{"formula": "Si(111), with one H on each top Si atom", "case": "etch step H(g) → H (on its neighbour Si), with none of the surface's bonds parted (the first reaction of H• near the Si-Si back bond of (*Si)3SiH), 1.15 nm² cell", "xc": "r2SCAN+rVV10", "remark": "this method missed its lab check on barriers; another bond may react more easily; no saddle was found; semilocal DFT tends to lower or remove radicals' barriers", "barrier height measured from the initial state of the reaction path [eV]": 0.00}
{"formula": "methylated a-SiO₂ representing SiOCH, with surface densities of 2.8 nm⁻² for Si-CH₃ and 1.4 nm⁻² for OH", "case": "reaction O-H* + Ta(NtBu)(NMe2)3 → O-Ta(NHtBu)(NMe2)3* (Ta(NtBu)(NMe2)3 = (tert-butylimido)tris(dimethylamido)tantalum), simulation cell cross-section 1.45 nm²", "xc": "ωB97M-V//r2SCAN+rVV10", "remark": "r2SCAN+rVV10 missed its lab check on barriers; one patch of a glass that a learned potential made; the slab may have a lower form", "activation barrier from the adsorbed state [eV]": 0.49, "TS energy relative to separated reactants [eV]": -0.75}
{"formula": "H-covered (0001̄) surface of the 4H polytype of SiC, with bilayer steps", "case": "reaction NH3(g) + H* → NH2* + H2(g) (exchange with a surface group; the two bonds swap partners) at a surface Si atom at a step's edge, periodic surface cell, 2.62 nm²", "xc": "ωB97M-V//r2SCAN+rVV10", "remark": "not checked against measurements", "activation energy from the adsorbed state [eV]": 2.77, "transition state energy with respect to the isolated reactants [eV]": 2.53, "energy barrier of the reverse surface reaction, from adsorbed products [eV]": 2.97, "E_a,overall incl. desorption (largest energy increase from any state to a later one) [eV]": 2.77}
{"formula": "bare Cu(111) slab", "case": "reaction CoCp2 → CoC5H5* + C5H5* (CoCp2 = bis(cyclopentadienyl)cobalt), simulation cell cross-section 0.88 nm²", "xc": "optB88-vdW//r2SCAN+rVV10", "remark": "r2SCAN+rVV10 missed its lab check on barriers; a higher saddle may lie on the way", "activation barrier from the adsorbed state [eV]": 1.67, "TS energy relative to separated reactants [eV]": 0.53}
{"formula": "a-Si₃N₄ with 4.3 NH₂/nm² and 4.3 NH/nm²", "case": "reaction N-H* + Ru(cymene)(chd) → N-Ru(cymene)(chd·H)* (Ru(cymene)(chd) = (1,3-cyclohexadiene)(p-cymene)ruthenium), simulation cell cross-section 1.16 nm²", "xc": "optB88-vdW//r2SCAN+rVV10", "remark": "r2SCAN+rVV10 missed its lab check on barriers; a lower path may exist; crowded by its periodic images; its edge-sharing tetrahedra may be unusually reactive; one patch of a glass that a learned potential made; the slab has a lower form", "activation barrier from the adsorbed state [eV]": 1.49, "TS energy relative to separated reactants [eV]": 0.29}
{"formula": "m-HfO₂(1̄11) fluorinated to 18.3 F per nm²", "case": "etch step *HfF5 + *O + HF(g) + H2O(g) → *HfF5-F + *O-H + H2O(g) (HF splitting its H-F bond over HfF5 and O, with H2O as the proton's relay), 1.31 nm^2 surface supercell", "xc": "r2SCAN+rVV10", "remark": "not checked against measurements; a barrierless path may exist; a higher saddle may lie on the way; other bonds change too; the saddle covers only a later part of the step; the saddle may be that of another motion; the surface is metastable, as it has a lower form", "barrier height measured from the initial state of the reaction path [eV]": 1.24, "TS energy relative to separated reactants [eV]": -0.80, "E_a,overall (largest rise from any state to a later one, incl. desorption) [eV]": 2.11}
{"formula": "amorphous Al₂O₃ with 7.2 OH/nm²", "case": "reaction C3H4F3S* + H* → CF3C2H4SH at a full inhibitor layer of CF3C2H4SH (bound by CF3C2H4SH + OH* → C3H4SF3* + H2O; 2.7 per nm²), simulation cell cross-section 1.11 nm²", "xc": "rev-vdW-DF2//r2SCAN+rVV10", "remark": "r2SCAN+rVV10 missed its lab check on layers' densities and losses; one patch of a glass that a learned potential made; the slab has a lower form", "activation energy barrier [eV]": 0.19, "reaction energy with products adsorbed [eV]": 0.17, "reaction energy to the separated products [eV]": 1.12, "gaseous product desorption energy [eV]": 0.95}
{"formula": "H/Ge(110) at a coverage of one H on every top-layer Ge atom", "case": "etch step (*Ge)(*GeH)2GeH + H2O(g) → (*GeH)2GeH(OH) + *GeH (H2O breaking the Ge-Ge back bond), supercell cross-section 1.36 nm²", "xc": "HSE06-D3(BJ)//r2SCAN+rVV10", "remark": "r2SCAN+rVV10 missed its lab check on barriers; a higher saddle may lie on the way; the saddle covers only a later part of the step", "activation energy from the adsorbed state [eV]": 1.57, "barrier height relative to the separated reactants [eV]": 1.45, "effective activation energy E_a,eff (greatest rise from any state to any later state) [eV]": 1.57}
{"formula": "SiN:H (amorphous, H content 20 at.%, model Si₄₄N₆₂H₂₆)", "case": "reaction Si-N + H2S → Si-SH + H-N of one molecule with one Si-N bond, mean value for 3 representative bonds", "xc": "r2SCAN on r2SCAN+rVV10 geometries", "remark": "barely checked against measurements; the glass is a bond-switching model; probably about 0.2 eV too low, to judge by coupled cluster on molecules; many such bonds gave no path; at some sites the attacked bond doesn't fully break; at some sites a higher saddle may lie on the way", "ΔE‡ relative to the molecule's lowest minimum beside the bond [eV]": 2.09}
{"formula": "AlN(0001) surface terminated by NH₂ on three quarters of the top Al and by NH₃ on the remaining quarter", "case": "reaction N-H* + Ru(dmbd)(CO)3 → N-Ru(CO)3(dmbd·H)* (Ru(dmbd)(CO)3 = tricarbonyl(2,3-dimethylbutadiene)ruthenium), simulation cell cross-section 1.00 nm²", "xc": "rev-vdW-DF2//r2SCAN+rVV10", "remark": "r2SCAN+rVV10 missed its lab check on barriers; the polar slab has an unscreened field", "activation barrier from the adsorbed state [eV]": 2.60, "TS energy relative to separated reactants [eV]": 2.04}
{"formula": "hydrogen-covered silicon (001)-2×1 surface with a single subsurface germanium atom immediately under the reacting site", "case": "reaction Ge2H6(g) + H* → GeH3* + GeH4(g) (exchange with a surface group; the molecule's Ge atom gives one of its own H atoms to the leaving group, and takes the surface's) at a surface Si atom, periodic surface cell, 2.36 nm²", "xc": "rev-vdW-DF2//r2SCAN+rVV10", "remark": "not checked against measurements; the saddle covers only part of the step", "activation energy from the adsorbed state [eV]": 1.44, "transition state energy with respect to the isolated reactants [eV]": 1.10, "energy barrier of the reverse surface reaction, from adsorbed products [eV]": 1.40, "E_a,overall incl. desorption (largest energy increase from any state to a later one) [eV]": 1.44}
{"formula": "hydrogenated amorphous silicon carbon nitride (SiCN:H) with 39 at.% H (model composition Si₃₆N₂₂C₂₈H₅₄)", "case": "reaction Si-C + H2 → Si-H + H-C of one molecule with one Si-C bond, via the lowest-energy TS located among the bonds studied", "xc": "rev-vdW-DF2 on r2SCAN+rVV10 geometries", "remark": "barely checked against measurements; the glass is a bond-switching model; probably about 0.2 eV too low, to judge by coupled cluster on molecules", "ΔE‡ relative to the molecule's lowest minimum beside the bond [eV]": 1.95}
{"formula": "bare W(110) slab", "case": "reaction SiMe3Cl → SiC3H9* + Cl* (SiMe3Cl = chlorotrimethylsilane), simulation cell cross-section 1.13 nm²", "xc": "optB88-vdW//r2SCAN+rVV10", "remark": "r2SCAN+rVV10 missed its lab check on barriers", "activation barrier from the adsorbed state [eV]": 0.57, "TS energy relative to separated reactants [eV]": -0.16}